{"compound": "K2MnP2O7", "space_group": "P-42_1m, no. 113", "method": "PBE+U", "lattice parameter a [angstrom]": 8.237, "c [angstrom]": 5.654}
{"compound": "TiMo2", "space_group": "Fmmm", "system": "-2% uniaxial strain along [010]", "method": "GGA-PBE", "lattice parameter a [angstrom]": 3.168, "lattice constant b [angstrom]": 4.478, "c [angstrom]": 13.37, "D_calc [g/cm^3]": 8.395, "nearest-neighbor distance averaged over all atoms [angstrom]": 2.719, "minimum first-shell coordination distance d_min of Ti [angstrom]": 2.743}
{"compound": "In3P2As", "space_group": "I-4m2", "method": "GGA-PBE", "lattice parameter a [angstrom]": 4.268, "c [angstrom]": 18.07, "D_calc [g/cm^3]": 4.858, "nearest-neighbor distance averaged over all atoms [angstrom]": 2.601}
{"compound": "SmNi2Zn2", "space_group": "P4/nmm", "method": "GGA-PBE", "lattice parameter a [angstrom]": 3.934, "c [angstrom]": 10.69}